Calculated properties

| compound | case | method | remark | result |
|---|---|---|---|---|
| thermal ALD cycle Mo(CH2CHCH2)4 / purge / (CH3)3CNH2 / purge for Mo on Mo(110) | doses: 10 Pa for 2 s then 100 Pa for 10 s, with 5 s purges | a mean-field microkinetic model on optB88-vdW//rev-vdW-DF2 (worse than guessing on published processes) | this model missed its lab check; the precursor already loosens a ligand as it lands; the model has no sink for the precursor's carbon, so any that stays limits growth; no growth of Mo, with solid C favoured; that may be false, as this functional puts deposition too far uphill | net Mo growth per cycle (200 °C) 0.00 atoms/nm²; net Mo growth per cycle (300 °C) 0.00 atoms/nm²; net Mo growth per cycle (400 °C) 0.00 atoms/nm² |
| thermal ALD of MoSi2 on Si-terminated tetragonal MoSi2(112) from MoI4, then SiHCl3, then H2 | doses: 10 Pa for 2 s then 100 Pa for 10 s then 100 Pa for 10 s, with 5 s purges | a mean-field microkinetic model on r2SCAN+rVV10//rev-vdW-DF2 (worse than guessing on published processes) | this model missed its lab check; growth from the precursor alone may be false; no growth of MoSi2; that may be false, as this functional puts deposition too far uphill; not yet steady | net Mo growth per cycle (100 °C) 0.014 atoms/nm²; net Si growth per cycle (100 °C) -0.014 atoms/nm²; net Mo growth per cycle (300 °C) 0.060 atoms/nm²; net Si growth per cycle (300 °C) 0.00 atoms/nm² |